[DFT (r2SCAN)] NaHTe (P21/m): density = 3.48 g/cm³, energy above competing phases = 89 meV/atom, cohesive energy = 2.38 eV/atom
[DFT (r2SCAN)] AlNi2LiO4 (Cmmm): density = 5.19 g/cm³, energy above competing phases = 1 meV/atom, cohesive energy = 5.30 eV/atom
[r2SCAN+rVV10] BiCaNa (Pnma): density = 5.01 g/cm³, energy above competing phases = -35 meV/atom, cohesive energy = 2.81 eV/atom
[DFT (r2SCAN)] Tc3U3Th4 (P63mc): density = 12.80 g/cm³, energy above competing phases = 120 meV/atom, cohesive energy = 5.95 eV/atom, states at Fermi level = 1.31 per eV per atom
[DFT (r2SCAN)] Fe4HfSb (F-43m): density = 9.97 g/cm³, energy above competing phases = 85 meV/atom, cohesive energy = 4.72 eV/atom, states at Fermi level = 0.21 per eV per atom
[DFT-PBE] LaCs2IO6 (Fm-3m): density = 6.14 g/cm³, cohesive energy = 4.13 eV/atom
[DFT (r2SCAN)] RuLiO3 (R3c): density = 5.39 g/cm³, cohesive energy = 4.75 eV/atom
[DFT (r2SCAN)] calcium metatantalate (CaTa2O6) (C2/c): density = 8.13 g/cm³, energy above competing phases = 213 meV/atom, cohesive energy = 6.97 eV/atom
[DFT (r2SCAN)] SrRbCs2Br5 (P21): density = 3.88 g/cm³, cohesive energy = 3.33 eV/atom
[r2SCAN+U] FeNiKF6 (P42/mmc): density = 3.62 g/cm³, energy above competing phases = 27 meV/atom
[DFT (r2SCAN)] Cu2SiTe3 (C2221): density = 5.73 g/cm³, energy above competing phases = 27 meV/atom, cohesive energy = 3.31 eV/atom [experimental value: Cu2SiTe3 (phase not stated): density 5.69 g/cm³ (X-ray density from lattice parameters)]
[DFT (r2SCAN)] TiPtBe2 (Fm-3m): density = 9.34 g/cm³, cohesive energy = 5.10 eV/atom, states at Fermi level = 0.678 per eV per atom
[DFT (r2SCAN)] V3Na2O6 (Cm): density = 3.96 g/cm³, energy above competing phases = 32 meV/atom, cohesive energy = 5.49 eV/atom
[r2SCAN+rVV10] InLuS2 (R-3m): density = 6.09 g/cm³, energy above competing phases = 51 meV/atom, cohesive energy = 4.93 eV/atom
[DFT (r2SCAN)] LiTlF2 (P4/nmm): density = 7.11 g/cm³, energy above competing phases = 57 meV/atom
[r2SCAN+U] CrK3F6 (R-3): density = 2.89 g/cm³, energy above competing phases = -40 meV/atom
[r2SCAN+rVV10] CsBrF2 (R-3m): density = 4.62 g/cm³, energy above competing phases = -46 meV/atom, cohesive energy = 2.96 eV/atom
[DFT (r2SCAN)] dilithium sulfide (Li2S) (P4/nmm): density = 1.74 g/cm³, energy above competing phases = 88 meV/atom, cohesive energy = 3.46 eV/atom [experimental value: Li2S (Fm-3m): density 1.66 g/cm³; Li2S (antifluorite, Fm-3m): cohesive energy 3.625 eV per atom]
[DFT (r2SCAN)] chalcopyrite beryllium silicon nitride: density = 3.25 g/cm³, cohesive energy = 5.91 eV/atom [experimental value: BeSiN2 (wurtzite, P63mc): density 3.24 g/cm³ (calculated from lattice parameters, X-ray)]
[DFT (r2SCAN)] KClO4 (I41/a): density = 2.57 g/cm³, energy above competing phases = 45 meV/atom, cohesive energy = 2.97 eV/atom [experimental value: KClO4 (Pnma): density 2520 kg/m³, or 2.52 g/cm³ (298 K)]
[r2SCAN+rVV10] IrMo2 (Cmcm): density = 14.13 g/cm³, cohesive energy = 6.59 eV/atom, states at Fermi level = 0.81 per eV per atom
[DFT (r2SCAN)] AlMgTh (Imma): density = 6.64 g/cm³, energy above competing phases = 39 meV/atom, cohesive energy = 3.96 eV/atom, states at Fermi level = 0.89 per eV per atom
[DFT (r2SCAN)] SnIr2KSb (P4/nmm): density = 8.58 g/cm³, energy above competing phases = 100 meV/atom, cohesive energy = 4.43 eV/atom, states at Fermi level = 0.28 per eV per atom
[DFT (r2SCAN)] fluorite-type LaH2 (Fm-3m): density = 5.15 g/cm³, energy above competing phases = -17 meV/atom, cohesive energy = 3.60 eV/atom, states at Fermi level = 0.30 per eV per atom [experimental value: density 5.14 g/cm³ (fcc)]
[DFT (r2SCAN)] CuMn2H4 (Fd-3m): density = 5.67 g/cm³, cohesive energy = 2.74 eV/atom, states at Fermi level = 0.34 per eV per atom
[DFT (r2SCAN)] Ni4BeAs (Pmn21): density = 8.36 g/cm³, energy above competing phases = 34 meV/atom, cohesive energy = 4.46 eV/atom, states at Fermi level = 0.32 per eV per atom
[r2SCAN+rVV10] OsLa6I10 (P-1): density = 5.36 g/cm³, cohesive energy = 4.37 eV/atom
[r2SCAN+rVV10] silver chromium disulfide (AgCrS2) (R3m): density = 5.15 g/cm³, energy above competing phases = -30 meV/atom, cohesive energy = 4.00 eV/atom
[DFT (r2SCAN)] AgBaP7 (P-1): density = 3.07 g/cm³, energy above competing phases = 67 meV/atom, cohesive energy = 3.53 eV/atom
[r2SCAN+rVV10] Cs2NiFeO4 (Cmc21): density = 4.95 g/cm³, energy above competing phases = 44 meV/atom, cohesive energy = 4.41 eV/atom
[DFT-PBE] BiPrBa4Se4 (I4/mmm): density = 5.53 g/cm³, energy above competing phases = 35 meV/atom, states at Fermi level = 0.016 per eV per atom
[r2SCAN+rVV10] calcium indium sulfide (CaIn2S4) (R-3m): density = 3.72 g/cm³, energy above competing phases = 52 meV/atom, cohesive energy = 4.04 eV/atom [experimental value: CaIn2S4 (spinel, Fd-3m): density 4.198 g/cm³ (X-ray density)]